DFT results

At the PBE0-D3(BJ)/SMD//B3LYP-D4 with 12 explicit outer waters level, aqueous complex formation ([Fe(H2O)6]^2+ + C2H7NO = [Fe(C2H7NO)(H2O)4]^2+ + 2 H2O) (ligand, in any protonation state: ethanolamine) (remark: the same calculation in ωB97M-V/SMD missed its lab check; the method's mean absolute error on like measurements is 2.2 log units) shows a log10 of the complex formation constant at 25 °C of 6.3. According to r²SCAN-D4/SMD//B3LYP-D4 with 12 explicit outer waters, the ligand exchange [Cu(H2O)4]⁺ + CH4N2S → [Cu(CH4N2S)(H2O)3]⁺ + H2O in water (ligand, in any protonation state: thiourea) (remark: the same calculation in ωB97M-V/SMD missed its lab check; the method's mean absolute error on like measurements is 1.9 log units; a structure keeps a stray imaginary mode) has a log10 of the complex formation constant at 25 °C of 10.1. At the ωB97M-V/SMD//B3LYP-D4 with 12 explicit outer waters level, the reaction of [Ni(H2O)6]²⁺ with C4H2O4²⁻ in water to give [Ni(C4H2O4)(H2O)5] and H2O (ligand, in any protonation state: maleate) (remark: this method missed its lab check; the method's mean absolute error on like measurements is 1.8 log units) shows a log10 of the complex formation constant at 25 °C of 6.2 and a standard reaction free energy ΔG° at 25 °C of -35.5 kJ/mol. According to r²SCAN-D4/SMD//B3LYP-D4 with no outer waters, the aqueous complexation reaction [In(H2O)6]³⁺ + C5H10NO2S⁻ = [In(C5H10NO2S)(H2O)4]²⁺ + 2 H2O (ligand, in any protonation state: L-methioninate) (remark: the same calculation in ωB97M-V/SMD missed its lab check; the method's mean absolute error on like measurements is 8.8 log units) has a log10 of the complex formation constant at 25 °C of 19.1.